Computed values

- PdFe4Hf (space group F-43m, cubic): optB88-vdW magnetization M 1.41 μB per atom
- MnFePd2Ni4 (space group P4/mmm), -0.5% biaxial strain in the (001) plane: optB88-vdW magnetization M 1.19 μB per atom
- body-centered cubic elemental rhodium: r2SCAN+SOC (remark: doubtful) magnetization M 0.76 μB per atom
- MnFeGe (space group Pmmn), +2.4% biaxial strain in the (001) plane: SCAN+rVV10 magnetization M 1.76 μB per atom
- CaCr2O5 (space group P21/m), on the lattice of SrCr2O5: DFT (PBEsol) magnetization M 0.00 μB per atom
- Mg3Ir4Fe (space group P4/mmm, tetragonal): DFT (PBEsol) magnetization M 0.38 μB per atom
- Mo11Co (space group Immm, orthorhombic): DFT (r2SCAN) magnetization M 0.21 μB per atom
- NpPd2Si2 (space group I4/mmm): rMS-RPBEl magnetization M 0.00 μB per atom
- AlPt6Cr (space group P4/mmm, tetragonal): OFR2 magnetization M 0.33 μB per atom
- Mo3VS7Se (space group P3m1, trigonal): DFT (r2SCAN) magnetization M 0.08 μB per atom
- Au2NpGe2 (space group I4/mmm, tetragonal): AM05 (remark: not the ground state) magnetization M 0.81 μB per atom
- NiPtCoMn (space group Pmmm, orthorhombic): vdW-DF2 magnetization M 1.22 μB per atom